First-principles data

We ran LAK on Hf2ZrN2 (R3m) (at 5 GPa) and found that its calculated bandgap energy is 0.0 eV.

When trigonal Al$_3$Cu$_3$Ir$_2$ (P3m1) (+0.5% biaxial strain parallel to (0001)) is calculated with DFT (LDA), the calculated bandgap energy is 0.0 eV.

When tetragonal Ba$_2$NiP$_2$ (I4/mmm) (P = 3 GPa) is calculated with DFT (PBEsol), the magnetic moment per atom is 0.1 μ_B/atom.

When hexagonal BiPd$_2$Te (P-6m2) is calculated with r²SCAN+SOC (remark: doubtful: it includes the strain energy of another functional's geometry), the E$_f$ is -0.3 eV atom⁻¹.

When Sc4InGaN2 (P-6m2) is calculated with RPA@PBEsol (remark: doubtful: it includes the strain energy of another functional's geometry), the E$_f$ is -1.3 eV atom⁻¹.

When cubic Co$_2$W (Fd-3m) is calculated with PBEsol+SOC, the N(E) within ~0.2 eV of E$_F$ is 1.736 states/eV per atom, the largest single-site spin moment (m$_{max}$) is 0.410 μB and the highest atom-resolved orbital moment m$_L$ in absolute value is 0.038 μB.

We ran BEEF-vdW on rhombohedral CrN$_5$Zr$_4$ (R-3m) and found that its N(E) within ~0.2 eV of E$_F$ is 0.324 states/eV per atom, its near-E$_F$ spin polarization is -17.64 % and its largest single-site spin moment (m$_{max}$) is 2.194 μB.

We ran MACE-MPA-0 (machine-learned potential) on monoclinic Nb$_4$Ni$_9$Ti$_2$ (C2/m) and found that its isotropic shear modulus μ (Hill approximation) is 57.80 GPa, its Hill-averaged Young's modulus is 155.6 GPa, its ΔE relative to the Cm configuration is 3.674 meV/atom, its Hill-averaged Poisson ratio is 0.346, its polycrystalline P-wave velocity is 5.477 km/s and its isotropic aggregate V$_S$ is 2.659 km/s.

We ran DFT (PBEsol) on orthorhombic Sn$_2$Y (Cmcm) (+1.2% biaxial strain parallel to (001)) and found that its N(E) within ~0.2 eV of E$_F$ is 0.451 states/eV per atom, its strain energy E$_s$ is 2.400 meV/atom and its direction-averaged in-plane stress σ$_{ip}$ (positive for tension) is 1.293 GPa.

We ran PET-OMat-S (machine-learned potential) on monoclinic CoFe$_{10}$Pd (C2/m) (+1% axial strain in the [010] direction) and found that its strain energy E$_s$ is 0.419 meV/atom and its uniaxial stress σ (positive in tension) is 1.144 GPa.

When Ti2VNi3 (R-3m) (+2% uniaxial strain along [1-100]) is calculated with MS2, the N(E) within ~0.2 eV of E$_F$ is 1.339 states/eV per atom.

When cubic AlCr (Fd-3m) (biaxially strained by +3% in the (110) plane, cell otherwise fixed) is calculated with DFT (PBEsol), the largest single-site spin moment (m$_{max}$) is 1.721 μB, the magneto-crystalline anisotropy energy per atom (positive values indicate an easy axis) is -0.002 meV/atom, the MAE per unit volume (positive for easy-axis anisotropy) is -0.027 MJ/m³, the orbital magnetic moment of the most magnetic element is -0.007 μB and the strain energy E$_s$ is 20.79 meV/atom.

When monoclinic AlLu$_2$O$_6$Sc (C2/m) (+3% strain along the [010] axis, no transverse cell relaxation) is calculated with MACE-MPA-0 (machine-learned potential), the strain energy E$_s$ is 8.672 meV/atom and the uniaxial stress σ (positive in tension) is 8.083 GPa.

When NbWPd8 (P4/m) is calculated with SCAN, the E$_f$ is -0.2 eV atom⁻¹.

We ran HSE06+D3 on C4H9NO2Te (P-1) and found that its crystallographic density D$_x$ is 2.298 g/cc, its mean distance to the closest neighbouring atom is 1.175 Å, its a-axis length is 5.219 Å, its length of lattice vector b is 5.491 Å, its cell length c is 12.53 Å and its mean first-shell distance ⟨R⟩ for the Te site is 1.662 Å.

We ran DFT (r2SCAN) on WCr3P6Sb2 (Cm) and found that its mean bond length between the Cr site and its 7 nearest neighbours is 2.470 Å.